Relaxed structures from a DFT study of Cu on Al's site at the Al core of the 90° Shockley partial in AlAs (F-43m)

They can include metastable forms and reference structures, such as a clean host or a free molecule. Learned potentials proposed many of the starting structures, and made any amorphous part.

The defect in the dipole's cell (Al287As288Cu, charge -2, net moment 2 μB), relaxed in r2SCAN:
576
Lattice="19.6482 -19.728 0.0167 22.0094 19.728 -0.0284 0 0 16.0645" pbc="T T T"
As 20.431 -16.856 0.02
Al 22.73 -16.025 0.02
As 15.68 -13.562 0.02
As 22.629 -13.563 0.011
Al 18.004 -12.735 0.018
As 10.995 -10.256 0.03
As 17.978 -10.271 0.012
Al 20.299 -9.45 0.007
Al 13.33 -9.409 0.006
As 20.34 -6.987 0.005
Al 22.658 -6.161 -0.001
Al 29.518 -6.244 0.014
Al 15.712 -6.141 0.002
Al 8.656 -6.019 0.026
As 29.557 -3.796 0.001
As 36.251 -3.764 0.017
As 8.564 -3.554 0.034
Al 3.818 -2.862 0.019
Al 18.197 -2.877 -0.003
Al 1.108 0.414 0.024
Al 7.97 0.434 0.027
As 35.469 2.827 0.02
As 21.195 2.876 -0.01
Al 16.669 3.74 -0.005
Al 23.526 3.716 -0.012
Al 37.789 3.701 0.002
As 30.657 6.12 0.036
As 16.745 6.187 0.002
As 23.641 6.177 -0.004
Al 19.042 6.999 -0.003
Al 25.974 6.999 0.003
Al 32.996 6.982 0.015
As 12.156 9.416 -0.015
As 19.063 9.453 0.004
As 26.014 9.466 0.002
Al 14.455 10.222 0.022
Al 21.365 10.285 -0.003
Al 28.345 10.313 0.015
As 21.323 12.744 -0.003
As 28.337 12.783 0.002
Al 16.706 13.516 0.005
Al 23.633 13.571 -0.006
As 23.512 16.029 -0.014
Al 18.865 16.842 -0.009
As 3.442 -0.413 0.078
Al 30.647 3.632 0.086
As 14.424 12.668 0.064
Al 31.849 -3.008 0.173
Al 13.941 0.579 0.209
As 32.244 -0.638 0.539
Al 11.595 0.52 1.369
As 12.257 -3.589 1.824
As 34.753 -0.519 1.936
Al 24.372 0.426 1.926
As 10.949 2.883 1.927
As 16.975 -16.849 2.028
Al 19.286 -16.02 2.029
As 19.174 -13.56 2.023
As 26.064 -13.521 1.993
Al 14.479 -12.76 2.029
Al 21.484 -12.739 2.018
As 14.478 -10.279 2.019
As 21.451 -10.279 2.013
As 28.34 -10.281 1.993
Al 23.756 -9.451 2.01
Al 30.656 -9.524 2.005
Al 9.836 -9.369 2.036
Al 16.812 -9.445 2.022
As 30.647 -7.09 2.006
As 16.858 -6.978 2.022
As 23.785 -6.993 2.006
As 9.863 -6.88 2.024
Al 19.192 -6.16 2.014
Al 26.094 -6.19 2.001
Al 12.225 -6.025 1.977
As 5.028 -3.657 2.041
As 19.333 -3.697 2.014
As 26.187 -3.728 1.995
Al 14.65 -2.867 1.994
Al 21.668 -2.861 1.998
Al 28.491 -2.935 2.001
Al 35.144 -2.921 2.04
Al 7.367 -2.783 2.045
As 28.801 -0.474 1.952
As 15.231 -0.445 2.044
As 22.019 -0.409 1.98
Al 17.507 0.398 2.018
Al 39.329 0.422 1.99
As 4.224 2.871 2.006
As 17.759 2.862 2.001
As 24.697 2.878 1.986
Al 34.211 3.57 2.036
Al 20.061 3.702 2.001
Al 27.067 3.68 1.994
Al 6.485 3.759 1.971
Al 13.215 3.763 1.972
As 34.152 6.077 2.013
As 13.287 6.207 2.001
As 20.176 6.164 2.004
As 27.147 6.153 2.005
Al 8.717 7.005 1.956
Al 15.594 6.978 2.01
Al 22.486 7.002 2.004
Al 29.495 6.972 2.046
As 15.607 9.425 2.025
As 22.524 9.464 2.006
As 29.524 9.459 2.022
Al 17.901 10.257 2.011
Al 24.844 10.297 2.007
As 17.862 12.712 2.013
As 24.818 12.761 2.004
Al 20.153 13.552 2.005
Al 27.144 13.609 2.005
As 20.034 16.008 1.995
Al 22.322 16.849 1.992
As 22.001 19.304 1.994
Al 32.931 -6.269 2.105
Al 4.658 0.425 2.058
As 31.772 2.765 2.133
As 32.893 -3.834 2.206
As 7.033 -0.328 2.165
Al 31.072 0.381 2.379
As 11.804 -0.421 3.688
Al 11.245 -2.818 3.893
Al 27.684 0.416 3.904
Al 35.869 0.404 3.907
Al 9.865 3.774 3.949
As 20.442 -16.853 4.036
Al 22.743 -16.027 4.035
As 15.686 -13.562 4.032
As 22.631 -13.568 4.026
Al 18.01 -12.737 4.029
Al 24.928 -12.742 4.017
As 10.994 -10.269 4.037
As 17.984 -10.276 4.024
As 24.886 -10.289 4.015
Al 20.304 -9.454 4.021
Al 27.191 -9.497 4.004
Al 13.325 -9.405 4.026
As 27.189 -7.056 4.008
As 20.346 -6.993 4.017
As 13.352 -6.928 4.01
Al 29.504 -6.336 4.011
Al 22.658 -6.162 4.012
Al 15.702 -6.125 4.033
Al 8.696 -5.993 4.03
As 29.498 -3.917 3.99
As 36.284 -3.76 4.041
As 15.815 -3.66 4.036
As 22.785 -3.702 4.006
As 8.723 -3.484 4.036
Al 3.793 -2.872 4.034
Al 18.185 -2.86 4.021
Al 25.101 -2.88 4
As 3.452 -0.418 4.021
As 25.384 -0.423 3.978
As 38.225 -0.419 3.997
Al 1.133 0.42 4.011
Al 14.088 0.381 4.031
Al 20.903 0.421 4.014
As 28.214 2.84 4.026
As 14.322 2.856 3.965
As 21.206 2.876 4.005
As 35.476 2.853 4.03
As 7.56 3.017 4.003
Al 16.617 3.683 4.002
Al 23.536 3.711 3.996
Al 37.801 3.704 4.005
As 16.72 6.144 4.015
As 9.858 6.223 3.959
As 23.65 6.176 4.006
Al 12.155 7.008 4.003
Al 19.022 6.974 4.011
Al 25.981 7.006 4.009
Al 32.995 6.968 4.021
As 12.152 9.447 4.011
As 19.052 9.432 4.014
As 26.027 9.478 4.012
Al 14.463 10.217 4.036
Al 21.355 10.272 4.014
Al 28.36 10.331 4.02
As 21.317 12.731 4.012
As 28.367 12.815 4.011
Al 16.72 13.517 4.029
Al 23.625 13.561 4.009
As 23.495 16.018 4.005
Al 18.89 16.853 4.006
As 18.561 -0.412 4.064
Al 30.634 3.615 4.128
As 30.652 6.105 4.075
As 14.446 12.655 4.07
Al 31.717 -3.037 4.217
Al 8.042 0.613 4.261
As 31.211 -0.618 4.74
Al 10.366 0.589 5.373
As 28.899 -0.615 5.761
As 34.859 -0.467 5.937
As 10.978 2.927 5.936
As 16.969 -16.85 6.047
Al 19.285 -16.024 6.045
As 19.172 -13.563 6.04
As 26.063 -13.524 6.04
Al 14.518 -12.726 6.041
Al 21.484 -12.743 6.036
As 14.499 -10.26 6.03
As 21.448 -10.283 6.03
As 28.341 -10.279 6.014
Al 23.754 -9.456 6.021
Al 30.651 -9.504 6.036
Al 9.836 -9.394 6.045
Al 16.83 -9.442 6.032
As 30.646 -7.065 6.041
As 16.877 -6.982 6.026
As 23.779 -7.001 6.021
As 9.847 -6.905 6.042
Al 19.206 -6.161 6.025
Al 26.09 -6.213 6.018
Al 12.202 -6.063 6.028
As 26.168 -3.76 6.012
As 5.013 -3.697 6.033
As 19.345 -3.703 6.018
As 12.254 -3.578 6.031
Al 28.479 -3.032 5.986
Al 21.676 -2.865 6.017
Al 35.139 -2.932 6.033
Al 7.337 -2.815 6.025
As 22.02 -0.415 6.019
Al 24.335 0.443 5.997
Al 39.365 0.427 5.99
As 4.217 2.874 6.033
As 17.742 2.862 6.014
As 24.677 2.891 6.013
Al 13.264 3.718 5.98
Al 20.056 3.694 6.01
Al 27.033 3.71 6.008
Al 6.489 3.753 6.036
As 13.291 6.174 5.998
As 20.171 6.158 6.018
As 27.134 6.174 6.024
As 34.199 6.164 6.032
Al 8.718 7.001 5.979
Al 15.591 6.971 6.024
Al 22.484 6.991 6.014
As 15.608 9.42 6.041
As 22.519 9.453 6.02
As 29.515 9.468 6.035
Al 17.907 10.243 6.024
Al 24.839 10.28 6.02
As 17.876 12.693 6.025
As 24.804 12.741 6.017
Al 20.162 13.552 6.022
Al 27.128 13.576 6.013
As 20.046 16.011 6.015
Al 22.335 16.853 6.018
As 22.052 19.315 6.01
Al 32.947 -6.288 6.093
Al 14.666 -2.809 6.059
As 6.755 -0.413 6.099
Al 4.484 0.41 6.069
Al 17.371 0.412 6.066
Al 34.291 3.697 6.052
Al 29.481 6.989 6.057
As 32.915 -3.848 6.162
As 14.992 -0.357 6.179
As 31.955 2.829 6.156
Al 32.626 0.445 6.434
As 10.223 -0.412 7.675
Al 10.848 -2.794 7.942
As 25.548 -0.413 7.939
Al 27.932 0.422 7.882
Al 35.968 0.394 7.917
As 22.636 -13.561 8.044
Al 18.01 -12.736 8.05
Al 24.924 -12.7 8.034
As 17.984 -10.273 8.044
As 24.9 -10.249 8.031
Al 20.304 -9.45 8.039
Al 27.213 -9.46 8.023
Al 13.331 -9.427 8.04
As 13.374 -6.958 8.017
As 20.348 -6.988 8.037
As 27.233 -7.004 8.028
Al 15.722 -6.151 8.034
Al 22.664 -6.159 8.03
Al 29.543 -6.218 8.043
As 29.609 -3.75 8.033
As 36.277 -3.793 8.029
As 15.858 -3.695 8.026
As 22.799 -3.694 8.024
Al 18.212 -2.873 8.029
Al 25.119 -2.862 8.011
As 18.577 -0.428 8.022
As 38.277 -0.432 8.004
Al 20.891 0.425 8.01
As 7.628 2.874 8.014
As 21.194 2.878 8.023
As 28.244 2.863 7.992
As 14.403 3.008 8.014
Al 23.523 3.717 8.02
Al 37.805 3.706 8.034
Al 9.884 3.757 7.952
Al 16.685 3.754 8.026
As 9.855 6.204 7.982
As 16.754 6.198 8.033
As 23.636 6.176 8.029
Al 12.161 6.977 8.007
Al 19.049 7.005 8.03
Al 25.968 6.993 8.035
Al 32.994 6.979 8.041
As 12.156 9.418 8.015
As 19.066 9.457 8.037
As 26.003 9.456 8.035
Al 21.369 10.284 8.031
Al 28.333 10.286 8.045
As 21.326 12.742 8.032
As 28.305 12.75 8.033
Al 16.722 13.488 8.03
Al 23.636 13.567 8.03
As 23.52 16.025 8.026
Al 18.886 16.831 8.023
As 20.439 -16.854 8.057
Al 22.737 -16.024 8.054
As 15.684 -13.561 8.054
As 10.992 -10.261 8.061
Al 8.622 -6.121 8.057
As 8.522 -3.667 8.058
Al 3.826 -2.867 8.056
As 3.456 -0.419 8.118
Al 1.128 0.417 8.075
Al 7.934 0.395 8.069
As 35.478 2.833 8.054
Al 30.644 3.636 8.11
As 30.654 6.121 8.064
Al 14.458 10.217 8.051
As 14.431 12.663 8.091
Al 31.928 -3.019 8.23
Al 13.975 0.605 8.276
As 32.483 -0.611 8.733
Al 11.651 0.591 9.391
As 34.766 -0.611 9.808
As 12.266 -3.576 9.893
As 28.828 -0.47 9.941
As 26.066 -13.527 10.024
As 21.454 -10.277 10.045
As 28.339 -10.285 10.027
Al 30.654 -9.53 10.036
Al 23.759 -9.447 10.042
As 30.643 -7.096 10.038
As 23.791 -6.99 10.037
Al 19.198 -6.161 10.044
Al 26.101 -6.185 10.032
Al 12.206 -6.057 9.996
As 19.342 -3.698 10.043
As 26.197 -3.722 10.021
Al 21.674 -2.859 10.027
Al 28.503 -2.932 10.03
Al 14.706 -2.828 10.019
As 22.021 -0.407 10.012
Al 24.37 0.43 9.958
Al 39.323 0.428 10.031
As 4.229 2.868 10.04
As 10.97 2.922 9.952
As 17.766 2.868 10.036
As 24.695 2.881 10.017
Al 20.066 3.707 10.037
Al 27.064 3.683 10.026
Al 6.492 3.752 9.999
Al 13.234 3.786 10.002
As 34.149 6.088 10.044
As 13.296 6.224 10.033
As 20.177 6.167 10.04
As 27.144 6.153 10.038
Al 8.718 6.999 9.992
Al 15.603 6.985 10.041
Al 22.488 7.002 10.04
As 22.524 9.464 10.042
Al 17.906 10.257 10.047
Al 24.843 10.293 10.044
As 24.815 12.756 10.042
Al 20.157 13.549 10.041
Al 27.141 13.596 10.048
As 20.035 16.007 10.035
Al 22.325 16.848 10.029
As 21.994 19.303 10.035
As 16.98 -16.846 10.064
Al 19.293 -16.017 10.064
As 19.176 -13.559 10.056
Al 14.481 -12.762 10.061
Al 21.486 -12.737 10.05
As 14.48 -10.283 10.053
Al 9.836 -9.387 10.075
Al 16.816 -9.45 10.052
As 16.865 -6.983 10.053
As 9.849 -6.898 10.066
Al 32.935 -6.313 10.141
As 5.039 -3.669 10.073
Al 35.149 -3.043 10.054
Al 7.376 -2.802 10.114
As 15.268 -0.427 10.091
Al 4.654 0.419 10.1
Al 17.538 0.404 10.061
Al 34.199 3.588 10.059
Al 29.491 6.972 10.077
As 15.612 9.43 10.057
As 29.519 9.457 10.055
As 17.865 12.711 10.053
As 7.026 -0.35 10.208
As 31.761 2.787 10.167
As 32.891 -3.879 10.267
Al 31.067 0.41 10.444
As 11.79 -0.4 11.7
Al 27.705 0.41 11.918
Al 24.928 -12.743 12.047
As 24.884 -10.291 12.046
Al 27.189 -9.501 12.038
As 27.185 -7.06 12.041
As 20.345 -6.994 12.049
As 13.347 -6.913 12.033
Al 29.5 -6.344 12.046
Al 22.658 -6.161 12.043
As 29.488 -3.925 12.02
As 22.786 -3.701 12.035
Al 18.192 -2.858 12.046
Al 25.102 -2.878 12.026
Al 11.259 -2.794 12.007
As 25.399 -0.42 11.999
As 38.112 -0.424 11.977
Al 35.728 0.41 11.969
As 14.323 2.858 11.995
As 21.209 2.877 12.041
As 7.561 3.01 12.032
Al 16.617 3.684 12.036
Al 23.538 3.712 12.032
Al 37.793 3.697 12.035
Al 9.868 3.758 11.988
As 16.721 6.145 12.048
As 9.86 6.211 11.994
As 23.652 6.177 12.042
Al 12.155 7.004 12.037
Al 19.022 6.976 12.047
Al 25.983 7.005 12.046
As 12.149 9.442 12.044
As 26.029 9.477 12.048
As 21.316 12.732 12.05
Al 23.625 13.561 12.048
As 23.496 16.018 12.038
Al 18.87 16.849 12.034
As 20.443 -16.854 12.069
Al 22.744 -16.026 12.066
As 15.677 -13.568 12.065
As 22.629 -13.568 12.058
Al 18.004 -12.741 12.062
As 10.995 -10.263 12.079
As 17.981 -10.279 12.057
Al 20.301 -9.455 12.052
Al 13.323 -9.393 12.052
Al 15.702 -6.122 12.056
Al 8.7 -5.988 12.086
As 36.267 -3.764 12.096
As 15.826 -3.659 12.059
As 8.732 -3.481 12.091
Al 3.795 -2.873 12.07
As 3.446 -0.42 12.061
As 18.578 -0.412 12.106
Al 1.125 0.419 12.05
Al 14.08 0.381 12.066
Al 20.914 0.421 12.054
As 28.214 2.839 12.055
As 35.45 2.858 12.05
As 30.648 6.121 12.108
Al 32.994 6.974 12.06
As 19.052 9.435 12.053
Al 14.463 10.204 12.073
Al 21.355 10.272 12.05
Al 28.362 10.332 12.059
As 14.444 12.638 12.113
As 28.371 12.816 12.05
Al 16.715 13.508 12.069
Al 30.624 3.638 12.166
Al 31.703 -3.048 12.264
Al 8.033 0.605 12.298
As 31.179 -0.627 12.733
Al 10.345 0.557 13.414
As 28.887 -0.628 13.79
As 28.338 -10.288 14.047
Al 26.081 -6.218 14.05
As 26.151 -3.764 14.04
Al 28.462 -3.047 14.021
Al 21.675 -2.866 14.048
As 34.785 -0.459 14.013
Al 24.352 0.439 14.03
Al 39.286 0.416 14.004
As 10.974 2.901 13.978
As 17.739 2.86 14.049
As 24.682 2.889 14.046
Al 13.255 3.71 14.011
Al 20.053 3.693 14.045
Al 27.039 3.705 14.046
As 13.287 6.167 14.031
Al 8.718 6.993 14.012
Al 22.485 6.991 14.049
As 20.03 16.02 14.046
Al 22.322 16.857 14.044
As 21.997 19.316 14.023
As 16.955 -16.854 14.073
Al 19.275 -16.029 14.075
As 19.164 -13.567 14.072
As 26.061 -13.522 14.069
Al 14.513 -12.72 14.074
Al 21.477 -12.746 14.067
As 14.494 -10.252 14.059
As 21.442 -10.286 14.063
Al 23.748 -9.46 14.052
Al 30.647 -9.512 14.07
Al 9.84 -9.366 14.087
Al 16.826 -9.436 14.063
As 30.636 -7.075 14.076
As 16.871 -6.977 14.056
As 23.771 -7.005 14.053
As 9.865 -6.875 14.087
Al 32.936 -6.297 14.129
Al 19.2 -6.16 14.056
Al 12.217 -5.992 14.055
As 5.01 -3.689 14.064
As 19.342 -3.702 14.05
As 12.255 -3.541 14.106
Al 35.1 -2.919 14.087
Al 7.339 -2.806 14.095
Al 14.631 -2.838 14.075
As 6.753 -0.402 14.142
As 22.034 -0.417 14.054
Al 4.485 0.416 14.104
Al 17.364 0.409 14.098
As 4.214 2.877 14.064
Al 34.273 3.694 14.095
Al 6.485 3.757 14.062
As 20.171 6.157 14.052
As 27.139 6.172 14.059
As 34.197 6.163 14.066
Al 15.588 6.966 14.058
Al 29.484 6.998 14.098
As 15.606 9.415 14.08
As 22.521 9.454 14.054
As 29.521 9.479 14.073
Al 17.902 10.247 14.061
Al 24.842 10.283 14.055
As 17.867 12.7 14.07
As 24.81 12.744 14.052
Al 20.153 13.558 14.055
Al 27.134 13.586 14.055
As 32.889 -3.864 14.201
As 14.991 -0.377 14.2
As 31.935 2.845 14.176
Al 32.514 0.443 14.457
As 10.206 -0.518 15.683
Al 27.952 0.41 15.933
As 13.368 -6.945 16.046
Al 25.115 -2.865 16.047
Cu 10.863 -2.831 15.992
As 25.558 -0.418 15.975
As 38.237 -0.427 16.036
Al 20.889 0.421 16.042
As 7.619 2.9 16.046
As 28.249 2.855 16.028
As 14.383 2.986 16.047
Al 9.884 3.751 15.99
As 9.857 6.199 16.016
Al 12.16 6.975 16.04
Al 24.918 -12.706 16.065
As 24.89 -10.258 16.063
Al 27.202 -9.472 16.054
As 27.212 -7.023 16.06
As 15.847 -3.688 16.059
As 22.793 -3.696 16.058
As 18.573 -0.43 16.054
Al 35.897 0.365 16.051
